{"formula": "adsorbate-free Ge(100) with buckled Ge-Ge dimers in a p(2×2) arrangement", "case": "N atom (in C2H6N; bonded to 2 C, and to Ge of the surface) of reacted Ta(NMe2)5 (split into C8H24N4Ta (on Ge) and C2H6N (on Ge)), adsorbed at an areal density of 0.78/nm²", "xc": "r2SCAN on r2SCAN+rVV10 geometries", "remark": "other products may be lower", "ground-state partial charge on N from Bader analysis [e]": -1.24, "Bader atomic charge q(N) in the core-hole final state, hole charge counted [e]": -1.19, "change in adsorbate Bader electron population from the ground state to the core-hole state (overestimates electron transfer)": 0.31}
{"formula": "pristine AlN(10-10)", "case": "surface N atom (bonded to 2 Al, and to C of the adsorbate; 0.1 Å above the adsorbate-free surface's top heavy atom; one of 2 alike) beside reacted hexafluorobutadiene (split into 3 × F (on Al) and C4F3 (on Al and N)), adsorbed at an areal density of 1.08/nm²", "xc": "r2SCAN on r2SCAN+rVV10 geometries", "remark": "other products may be lower", "ground-state partial charge on N from Bader analysis [e]": -1.77, "Bader atomic charge q(N) in the core-hole final state, hole charge counted [e]": -1.45, "initial-state ΔBE(N 1s) range across like atoms (max − min) [eV]": 0.14}
{"formula": "GaN(10-10) slab with each top Ga terminated by a single NH2 and each top N by a single H", "case": "surface N atom (bonded to 2 H, and to O of the adsorbate; accepting an H bond from N, donating an H bond to N; 0.5 Å above the adsorbate-free surface's top heavy atom) beside reacted atomic O (turned into H2NO (with NH2 from the slab, on Ga)), adsorbed at an areal density of 1.01/nm²", "xc": "r2SCAN on r2SCAN+rVV10 geometries", "remark": "other products may be lower", "ground-state partial charge on N from Bader analysis [e]": -0.69, "Bader atomic charge q(N) in the core-hole final state, hole charge counted [e]": -0.80}
{"formula": "clean Ti(0001)", "case": "N atom (in C6H12NSi2; bonded to 2 Si, and to 3 Ti of the surface) of reacted SiMe3(NHSiMe3) (split into C6H12NSi2 (on Ti) and 7 × H (on Ti)), adsorbed at an areal density of 0.84/nm²", "xc": "r2SCAN on r2SCAN+rVV10 geometries", "remark": "other products may be lower", "ground-state partial charge on N from Bader analysis [e]": -2.14, "Bader atomic charge q(N) in the core-hole final state, hole charge counted [e]": -1.69, "change in adsorbate Bader electron population from the ground state to the core-hole state (overestimates electron transfer)": 0.66}
{"formula": "bare TiN(100)", "case": "N atom (in C10H24N3W; bonded to 2 C and W, and to Ti of the surface) of the adsorbed product of the step W(NtBu)2(NMe2)2 → W(NtBu)2(NMe2)* + NMe2*, coverage 0.86 per nm²", "xc": "r2SCAN on r2SCAN+rVV10 geometries", "remark": "the product may have lower forms", "ground-state partial charge on N from Bader analysis [e]": -1.25, "Bader atomic charge q(N) in the core-hole final state, hole charge counted [e]": -1.21, "change in adsorbate Bader electron population from the ground state to the core-hole state (overestimates electron transfer)": 0.72}
{"formula": "hydroxylated m-HfO2(001) slab with 7.6 bridge-bonded OH per nm² of surface", "case": "N atom (bonded to 2 H and C, and to Hf of the surface; donating an H bond to O) of intact adsorbed aniline, adsorbed at an areal density of 0.95/nm²", "xc": "r2SCAN on r2SCAN+rVV10 geometries", "ground-state partial charge on N from Bader analysis [e]": -1.35, "Bader atomic charge q(N) in the core-hole final state, hole charge counted [e]": -1.32, "change in adsorbate Bader electron population from the ground state to the core-hole state (overestimates electron transfer)": 0.16}
{"formula": "clean Pt(111)", "case": "N atom (in C6H18HfN3; bonded to 2 C and Hf; one of 2 alike) of the adsorbed product of the step Hf(NMe2)4 → Hf(NMe2)3* + NMe2*, adsorbed at an areal density of 0.94/nm²", "xc": "r2SCAN on r2SCAN+rVV10 geometries", "remark": "the program warned about the relaxation's electronic state; the product may have lower forms", "ground-state partial charge on N from Bader analysis [e]": -1.28, "Bader atomic charge q(N) in the core-hole final state, hole charge counted [e]": -1.19, "change in adsorbate Bader electron population from the ground state to the core-hole state (overestimates electron transfer)": 0.60, "initial-state ΔBE(N 1s) range across like atoms (max − min) [eV]": 0.08}
{"formula": "β-Si3N4(0001) with 6.0 F and 6.0 NH per nm²", "case": "N atom (in C2H6N; bonded to 2 C, and to Si of the surface) of reacted Zr(NMe2)4 (split into C6H18FN3Zr (with F from the slab, with no bond to the surface) and C2H6N (on Si)), coverage 0.67 per nm²", "xc": "r2SCAN on r2SCAN+rVV10 geometries", "remark": "other products may be lower", "ground-state partial charge on N from Bader analysis [e]": -1.58, "Bader atomic charge q(N) in the core-hole final state, hole charge counted [e]": -1.34, "change in adsorbate Bader electron population from the ground state to the core-hole state (overestimates electron transfer)": 0.18}